First-principles data

Task: estimate the PBEsol result for TiIrZnAl in F-43m (-3% uniaxial strain along [111]).
Answer: energy relative to the unstrained cell 13.42 meV/atom and uniaxial stress, positive in tension -10.25 GPa

Task: estimate the PET-OMat-S (machine-learned potential) result for InNa3P2 in Ibam ((001) plane strained biaxially by -3%, remaining dimensions unchanged).
Answer: energy relative to the unstrained cell 7.662 meV/atom and mean in-plane stress, positive in tension -1.553 GPa

Q: What does vdW-DF2 give for Al3NPAs in P3m1 ([1-100] axis strained uniaxially by -1%)?
A: The energy relative to the unstrained cell is 0.314 meV/atom and the uniaxial stress, positive in tension is -0.787 GPa.

Q: What does SCAN give for MgMoN2 in P63/mmc (+0.8% biaxial strain in the (11-20) plane)?
A: The energy relative to the unstrained cell is 2.242 meV/atom and the mean in-plane stress, positive in tension is 4.717 GPa.

Task: estimate the EAM (force field) result for CuCo2Ti3 in P4/mmm (-3% biaxial strain parallel to (001)).
Answer: energy relative to the unstrained cell 0.578 meV/atom and mean in-plane stress, positive in tension -0.279 GPa

Task: estimate the PBEsol result for RbTcF6 in Fm-3m (+2% biaxial strain in the (110) plane).
Answer: energy relative to the unstrained cell 1.082 meV/atom and mean in-plane stress, positive in tension 0.307 GPa

Task: estimate the PET-OMat-S (machine-learned potential) result for Ag2Pt5Pd in Immm ([001] axis strained uniaxially by +1.6%).
Answer: energy relative to the unstrained cell 1.301 meV/atom and uniaxial stress, positive in tension 1.590 GPa

Task: estimate the rVV10 result for cinnabar-type HgSe in P3221 (+3% biaxial strain in the (11-20) plane, other dimensions held).
Answer: energy relative to the unstrained cell 8.886 meV/atom and mean in-plane stress, positive in tension 1.532 GPa

Task: estimate the PET-OMat-S (machine-learned potential) result for RuSn2 in I4/mcm (+1.6% biaxial strain in the (100) plane, other dimensions held).
Answer: energy relative to the unstrained cell 8.396 meV/atom and mean in-plane stress, positive in tension 4.001 GPa

Q: What does SevenNet-0+D3(BJ) (machine-learned potential) give for GaInS2Se in Cmc2_1 (-2.25% axial strain along [010] at fixed cross-section)?
A: The energy relative to the unstrained cell is 1.348 meV/atom and the uniaxial stress, positive in tension is -0.875 GPa.

Q: What does PBEsol give for Sr3SSe2 in P-3m1 (+1% uniaxial strain along [1-100], other dimensions held)?
A: The energy relative to the unstrained cell is 0.760 meV/atom and the uniaxial stress, positive in tension is 0.842 GPa.

Q: What does MACE-MPA-0+D3(BJ) (machine-learned potential) give for cubic strontium chloride ([110] axis strained uniaxially by -0.8%)?
A: The energy relative to the unstrained cell is 0.186 meV/atom and the uniaxial stress, positive in tension is -0.263 GPa.